Simulation summary

## FeIr3Zn2 (Cmmm, orthorhombic), neutral Zn-site vacancy (site 1 of 3), 36 atoms/cell
r²SCAN results
mean outward shift of the defect site's first shell of neighbours: -0.107 Å
largest shift of a host atom: 0.136 Å

## CaMg3Mo4O16 (C2, monoclinic)
GGA-PBEsol results
volume: 11.3 Å³/atom

## Ag3PSe4 (Pmn21, orthorhombic)
r²SCAN results
volume: 24.4 Å³/atom

## ordered AlP0.2As0.4Sb0.4 (R3m, rhombohedral), neutral Al-site vacancy (site 4 of 5), 70-atom host supercell, chemical potentials taken from the elemental phases
HSE06 results
remark: doubtful: it includes the strain energy of another functional's geometry
formation energy: 4.53 eV

## In2AlAs3 (P63mc, hexagonal), (10-10) face, 10.9 Å thin film
HSE06 results
calculated band gap: 1.42 eV

## LaZr2Sn (Cmcm, orthorhombic)
LDA results
remark: doubtful: it includes the strain energy of another functional's geometry
formation energy: -0.45 eV/atom

## MoGe2 (Pnma)
GGA-PBEsol results
reflectance at 589 nm: 49.28 %
refractive index at 589 nm: 5.288
extinction coefficient at 589 nm: 1.470
refractive index at 193 nm: 1.669
extinction coefficient at 193 nm: 3.252

## Y2FeIrGa4 (Amm2, orthorhombic)
PBEsol+DMFT results
remark: not the ground state
largest lasting moment of a d shell in the paramagnet: 1.693 μB
largest instantaneous moment of a d shell: 2.245 μB

## Sn2PtS6 (R-3, rhombohedral), two-dimensional structure, thickness 1 layer
r2SCAN+D3(BJ) results
ionization energy: 7.01 eV

## Ti4MoNi (P4/mmm)
GGA-PBEsol results
density of states within about 0.2 eV of the Fermi level: 1.346 states/eV per atom

## Pd6Au5In (Immm, orthorhombic), (001) face, 12.5 Å thin film
HSE06 results
work function: 5.16 eV

## Ga6PAs2Sb3 (P1, triclinic), Te-for-Sb substitution (site 3 of 3), site fraction 1/6
optB88-vdW results
remark: doubtful: it includes the strain energy of another functional's geometry
substitution energy: -0.12 eV